Computed values

- α-GaN, H–N complex (H_i–N_i), M_tot = 1 μ_B at q = +1, M_tot = 0 μ_B at q = 0: HISS (remark: such values missed their lab check) Eem for electron capture at q = +1 (vertical, if radiative) 1.09 eV, vertical defect-to-conduction-band transition energy, initial charge 0 2.93 eV, vertical optical emission energy, defect to valence band, charge 0 before capture 1.13 eV, E_abs for hole photoemission to the valence band from q = +1 (vertical) 2.97 eV
- the reaction RhCl(PF3)2* + B* → Rh(PF3)2* + BCl* on Rh(100): rev-vdW-DF2 (remark: the barrier may be far too high, as the path may not begin at the reactant's lowest pose) rhodium-chlorine distance in the activated complex (bond being broken) 2.74 Å, transition-state Cl–B distance for the bond being formed 2.18 Å, transition-state imaginary-mode wavenumber with immobile slab atoms, sign dropped 166 cm⁻¹, net charge on the adsorbate at the saddle point (Bader partitioning) -0.09 e, zero-point energy correction to the forward activation energy -0.01 eV
- GeH4 adsorbed on hydroxylated rutile SnO2(110), with 4.7 terminal OH and 4.7 bridging OH per nm², coverage 0.78 per nm², intact: r²SCAN+rVV10 slab deformation energy 0.00 eV, deformation energy of the adsorbate 0.00 eV, adsorbate-surface interaction energy E_int at the adsorbed geometry -0.24 eV, nonlocal dispersion component of E_ads -0.17 eV, change in zero-point energy upon adsorption 0.03 eV, highest-frequency harmonic mode of the adsorbate 2172 cm⁻¹
- β-Si3N4(0001) terminated with 6.0 NH2 and 6.0 NH groups per nm², reaction N-H* + PO(OMe)3 → N-PO(OMe)2* + MeOH (first ligand exchange), 1.50 nm² surface cell: r²SCAN+rVV10 ZPE(TS) − ZPE(adsorbed reactants) -0.05 eV, zero-point energy of the transition state relative to that of the isolated reactants -0.04 eV, ZPE correction to the pre-reaction adsorption energy 0.01 eV, ZPE correction to the reaction energy from separated reactants to separated products -0.06 eV